First-principles data

## MoNbTaP3 (010) surface (#8), t_film = 4.9 Å
AM05 results
density of states within about 0.2 eV of the Fermi level: 0.464 states/eV per atom

## Zn8Ta (#139)
HSE06 results
density of states within about 0.2 eV of the Fermi level: 0.337 states/eV per atom

## Cu2YbLiP2 (10-10) surface (#164), t_film = 13.6 Å
r2SCAN results
remark: doubtful
density of states within about 0.2 eV of the Fermi level: 1.074 states/eV per atom

## CuInSn (P4/nmm)
PBEsol results
density of states within about 0.2 eV of the Fermi level: 0.392 states/eV per atom

## Mo4Zr, film, in (100) orientation,, roughly 7 Å in thickness, a {210} face of the cubic parent, outermost molybdenum substituted with tungsten
HSE06 results
density of states within about 0.2 eV of the Fermi level: 0.609 states/eV per atom

## ordered MnCoSi0.5Ge0.5 (11-20) surface (#187), t_film = 7.9 Å
LDA results
density of states within about 0.2 eV of the Fermi level: 0.998 states/eV per atom
spin polarisation near the Fermi level: -6.97 %
largest spin moment on one atom: 2.335 μB

## Al3Cu2Ag3 (11-20) surface (#160), t_film = 7.1 Å
PBEsol results
remark: doubtful
density of states within about 0.2 eV of the Fermi level: 0.338 states/eV per atom

## Co4CaAs2, film, in (100) orientation,, thickness ≈ 14 Å, indices referred to the ordered cell
r2SCAN results
density of states within about 0.2 eV of the Fermi level: 0.670 states/eV per atom
spin polarisation near the Fermi level: -13.94 %
largest spin moment on one atom: 1.798 μB

## TiTaSb (I4/mmm), (001) surface, 7.1 Å film
vdW-DF-cx results
density of states within about 0.2 eV of the Fermi level: 0.727 states/eV per atom

## CuAgLaGe2 (100) surface (#119), t_film = 4.3 Å
HSE06 results
density of states within about 0.2 eV of the Fermi level: 0.356 states/eV per atom

## Al4FeSc2Ge2 (100) surface (#139), t_film = 8.0 Å
r2SCAN results
remark: doubtful
density of states within about 0.2 eV of the Fermi level: 0.463 states/eV per atom
spin polarisation near the Fermi level: -14.28 %
largest spin moment on one atom: 2.446 μB

## Ga2Ni5Fe (#139)
PBEsol results
density of states within about 0.2 eV of the Fermi level: 0.510 states/eV per atom
spin polarisation near the Fermi level: -13.20 %
shear modulus (Hill average): 80.42 GPa
Young's modulus (Hill average): 212.6 GPa
elastic constant C11: 285.2 GPa
elastic constant C12: 130.1 GPa